[rev-vdW-DF2 with HSE06 band edges] tetragonal O3PbTi in P4mm, point defect Ag(Pb), with the pure elements as reservoirs (remark: not checked against measurements): defect formation energy at mid-gap = 2.09 eV, preferred defect charge q with the electron chemical potential at mid-gap = -1 e
[HSE06] Ge4S3Se in P-1, point defect N(S), an ordered alloy, on the 2i site with 3 Ge neighbours at a mean 2.44 Å, with the pure elements as reservoirs (remark: a lower state may be missing; not checked against measurements): defect formation energy at mid-gap = 1.62 eV, preferred defect charge q with the electron chemical potential at mid-gap = -1 e, formation energy (charge 0, Fermi level at VBM) = 2.28 eV, formation energy (charge -1, Fermi level at VBM) = 2.44 eV
[r²SCAN with HSE06 band edges] Al3InP4 in P-43m, point defect Ge(P), an ordered alloy, with the pure elements as reservoirs (remark: not checked against measurements): defect formation energy at mid-gap = 2.10 eV, preferred defect charge q with the electron chemical potential at mid-gap = -1 e
[rev-vdW-DF2 with HSE06 band edges] AlGaSb2 in P-4m2, point defect Cd(Ga), an ordered alloy, with the pure elements as reservoirs (remark: not checked against measurements): defect formation energy at mid-gap = 0.57 eV, preferred defect charge q with the electron chemical potential at mid-gap = -1 e